crystal	system	functional	remark	result
non-crystalline HfO2 with 6.7 F atoms per square nanometre	reaction Hf* + F* + Al(CH3)3(g) → Hf(CH3)* + AlF(CH3)2(g) at a top Hf atom (originally bonded to 5 F and 1 O), lateral cell area of 1.19 nm²	rev-vdW-DF2//r2SCAN+rVV10	not checked against measurements; one patch of a glass that a learned potential made; the surface is metastable, as it has a lower form	reaction energy of ligand uptake 0.17 eV
wurtzite GaN with 4.17% Mg on the cation sublattice and 4.17% O on the anion sublattice	relaxed lattice parameters and positions (zero stress), one Ga46Mg2N46O2 SQS, no configurational averaging	HSE	not checked against measurements	longitudinal bulk acoustic wave velocity along the c axis, open circuit 8.08 km s⁻¹
(010)-oriented β-Ga2O3 with a hydroxylated surface (terminal OH: 5.8 × 10¹⁴ cm⁻², bridging OH: 5.8 × 10¹⁴ cm⁻²)	surface Ga atom (bonded to 4 O, and to S of the adsorbate; 1.9 Å below the adsorbate-free surface's top heavy atom) beside the adsorbed product of the step OH* + EtSH → SEt* + H2O, adsorbed at an areal density of 0.73/nm²	r2SCAN ΔSCF on r2SCAN+rVV10 geometries	its lab check passed, but had no case like this; the product may have lower forms	Ga 2p3/2 binding energy shift relative to the substrate peak 0.02 eV; initial-state component of the Ga 2p3/2 binding energy shift with respect to the substrate line 0.24 eV; final-state component of the Ga 2p3/2 CLS (referenced to the substrate line) -0.22 eV
amorphous oxide with a metal composition of In:Ga:Zn = 1:3:2	O atom (bonded to 1 Ga and 3 Zn; 3.00 Å from the defect) at an O vacancy holding one H (charge +1; as H on metal; the missing O was bonded to 1 In, 1 Ga and 2 Zn; nearest metals Ga at 1.7 Å, Zn at 2.1 Å, Zn at 2.3 Å, In at 2.8 Å and Ga at 3.5 Å)	LAK on r2SCAN geometries	such values missed their lab check; a learned potential made the glass	oxygen-17 quadrupolar coupling C_Q 2.73 MHz